Simulation summary

- tetragonal Rb4K4Pt in I4/m, (4 1 0)-oriented surface: r2SCAN work function 2.25 eV
- ZrPt3 in P63/mmc, (10-13) surface: r2SCAN+rVV10 work function 4.72 eV
- InSnBi in P63/mmc, (10-12) surface: r2SCAN+rVV10 work function 4.14 eV
- tetragonal ErScNb2Ru4 in P4/mmm, (1 1 2)-oriented surface: r2SCAN work function 4.01 eV
- Li2Rh2H3 in Cmmm, (001) surface: r2SCAN work function 3.17 eV
- orthorhombic Ta3Re in Immm, (0 1 0)-oriented surface: r2SCAN work function 4.75 eV
- cubic CaNi3B in Pm-3m, (1 1 0)-oriented surface: r2SCAN work function 3.83 eV
- orthorhombic Ir3Ge2Te in Pnma, (0 2 1)-oriented surface: r2SCAN+rVV10 work function 4.77 eV
- rhombohedral LiCa2Pd3 in R-3m, (01-12)-oriented surface: r2SCAN work function 3.01 eV
- hexagonal YZr2B6 in P6/mmm, (10-12)-oriented surface: r2SCAN work function 3.61 eV
- monoclinic Gd2FeIrB4 in P2_1/m, (1 1 1)-oriented surface: r2SCAN+rVV10 work function 3.62 eV
- tetragonal WRe in P4/nmm, (1 1 0)-oriented surface: PBEsol work function 5.06 eV